First-principles data

crystal  space group  system  method  remark  energy of formation [eV]
Fe₃Sn  Fm3̄m, cubic  neutral antisite iron on the tin sublattice (Fe_Sn), 32-atom cell, Sn-rich  DFT-PBEsol  -  -0.24
Y₃ScIn₂N₆  Pmmm, orthorhombic  neutral nitrogen interstitial (Nᵢ), 24-atom cell, from the pure elements  SCAN  doubtful: it includes the strain energy of another functional's geometry  1.42
zinc blende gallium nitride  -  neutral lithium interstitial defect (Liᵢ), 32-atom cell, N-rich  SevenNet-0 (machine-learned potential)  -  1.09
MoIr  R3̄m, rhombohedral  neutral iridium monovacancy (V_Ir), 32-atom cell, Ir-rich  SevenNet-0 (machine-learned potential)  -  3.10